First-principles data

DFT-r2SCAN predicts that monoclinic Ti3Pd4Cu2 (#15) has a N(E_F) of 0.52 per eV per atom.
DFT-r2SCAN gives monoclinic AgZn2F6 (#12) a magnetic moment of 0.00 μB per atom.
DFT-r2SCAN predicts that L10 PtZn (#123) has an elastic constant C11 of 330 GPa, an elastic constant C12 of 108 GPa, an elastic constant C13 of 169 GPa, an elastic constant C33 of 236 GPa, an elastic constant C44 of 85.4 GPa and an elastic constant C66 of 62.3 GPa.
DFT-r2SCAN predicts that MgCu2-type CeNi2 has a 5d orbital population per Ce atom (occupied states) of 2.7, an occupied Ce 5d band center relative to the Fermi level of -2.86 eV, a 4f orbital population per Ce atom (occupied states) of 1.1, an occupied Ce 4f band center relative to the Fermi level of -1.07 eV, a 3d orbital population per Ni atom (occupied states) of 8.8 and an occupied Ni 3d band center relative to the Fermi level of -2.24 eV.
DFT-r2SCAN predicts that tetragonal Y2InGa2 (#127) has an average QTAIM atomic volume of Y of 17.2 Å^3, an average QTAIM atomic volume of In of 29.4 Å^3 and an average QTAIM atomic volume of Ga of 25.3 Å^3.
DFT-r2SCAN gives monoclinic BiTeO4 (#15) a width of the hyperbolic frequency range of 0.49 eV and an avg. Im ε_inter for λ from 800 to 2500 nm of 4.2.
DFT-r2SCAN gives tetragonal NdCu2Si2 (#139) an unscreened plasma energy of the conduction electrons of 5.26 eV, a lowest volume plasmon energy E_p of 15.73 eV, a total solar absorptance of an opaque surface of 46 %, a daylight transmittance of a 10 nm film of 27 %, a width of the hyperbolic frequency range of 0.00 eV and an avg. Im ε_inter for λ from 800 to 2500 nm of 15.
r2SCAN+rVV10 gives rhombohedral Ba2Rh2Ga (#166) a magnetic polarization J of 0.053 T and a degree of spin polarisation at the Fermi energy of 42 %.
DFT-r2SCAN predicts that tetragonal Ba3SnRuO7 (#107) has a magnetic polarization J of 0.14 T and a degree of spin polarisation at the Fermi energy of -90 %.
DFT-r2SCAN gives orthorhombic Hf2N (dihafnium nitride) (#58) an interband contribution to ε_2 at 3 eV of 11 and an interband contribution to ε_2 at 5 eV of 7.5.
r2SCAN+rVV10 gives Ag2S3 (Fdd2) a m*_DOS (electrons) of 1.1 m0, an effective DOS N_c (T = 300 K) of 3.1e+19 cm^-3, an energy of the next conduction band above the lowest one of 0.00 eV, a m_h* of 0.56 m0, a m_h* (DOS) of 0.61 m0 and an effective density of states in the valence band at 300 K of 1.2e+19 cm^-3.
DFT-r2SCAN gives orthorhombic CaYRh2Ga (#44) an avg. Im ε_inter for λ from 800 to 2500 nm of 32.
DFT-r2SCAN predicts that cubic Ba2InHfO6 (#225) has a magnetic moment of 0.10 μB per atom.
r2SCAN+rVV10 gives hexagonal LaP (lanthanum phosphide) (#194) an electric field gradient V_zz at La of -8.41 ×10²¹ V/m², a La quadrupolar asymmetry parameter η_Q of 0.00, an abs(C_Q) for La of 41.9 MHz, a maximum lanthanum nuclear quadrupole resonance (NQR) frequency of 8.98 MHz, an electric field gradient V_zz at P of 0.94 ×10²¹ V/m² and a P quadrupolar asymmetry parameter η_Q of 0.00.
r2SCAN+rVV10 shifted to the HSE06 gap predicts that monoclinic C12H10CdCl2N2O6 (#14) has a refractive index n (λ → ∞) of 1.72, an optical permittivity ε_opt of 2.97, an index of refraction at 589 nm of 1.76, a Δn (long-wavelength limit) of 0.211, a 589 nm birefringence of 0.235 and a ν_d of 28.
DFT-r2SCAN gives tetragonal Zr2Co2Pt (#127) an avg. Im ε_inter for λ from 800 to 2500 nm of 39.
DFT-HSE06 predicts that orthorhombic Eu3VO6 (#36) has a calculated energy band gap of 0.00 eV.
DFT-r2SCAN gives tetragonal CrPd9Ga2 (#123) a 4p orbital population per Ga atom (occupied states) of 1.9 and an occupied Ga 4p band center relative to the Fermi level of -3.89 eV.
r2SCAN+U+rVV10 gives monoclinic FeSbO2Br (#4) a 3d orbital population per Fe atom (occupied states) of 6.2, a VBM-referenced center of mass of the occupied Fe 3d partial DOS of -3.97 eV, a 5s orbital population per Sb atom (occupied states) of 1.6, a VBM-referenced center of mass of the occupied Sb 5s partial DOS of -7.05 eV, a 5p orbital population per Sb atom (occupied states) of 1.5 and a VBM-referenced center of mass of the occupied Sb 5p partial DOS of -4.57 eV.
DFT-r2SCAN predicts that Zr5RhCu4 (P4/mmm) has a calculated energy band gap of 0.00 eV.
DFT-r2SCAN predicts that orthorhombic ScRuPtAl (#47) has an electric field gradient V_zz at Sc of 0.83 ×10²¹ V/m², a Sc quadrupolar asymmetry parameter η_Q of 0.47, an abs(C_Q) for Sc of 4.41 MHz, a maximum scandium nuclear quadrupole resonance (NQR) frequency of 0.923 MHz, an electric field gradient V_zz at Ru of 5.48 ×10²¹ V/m² and a Ru quadrupolar asymmetry parameter η_Q of 0.88.
DFT-r2SCAN predicts that tetragonal ZrV4Mo5 (#123) has a dip position in the reflection spectrum of 420 nm and a reflectivity at the dip wavelength of 55 %.
DFT-r2SCAN predicts that tetragonal Sc9GaAl2 (#123) has a closest Sc–Ga contact distance of 3.11 Å, a first-neighbor distance r(Sc–Sc) of 3.11 Å and a closest Sc–Al contact distance of 3.13 Å.
DFT-r2SCAN predicts that hexagonal Hf6BBi2 (#189) has an abs(C_Q) for Bi of 35.8 MHz and a maximum bismuth nuclear quadrupole resonance (NQR) frequency of 5.96 MHz.